With r²SCAN, we obtain for Mg4ZnSe5 in R3m (at 6 GPa) a volume of 23 Å³ per atom.

Calculations on SrLa₂Se₃ in P-3m1 with PBEsol (remark: doubtful) yield a resistivity times mean free path, ρλ (in the basal plane) of 20.26 10⁻¹⁶ Ω m².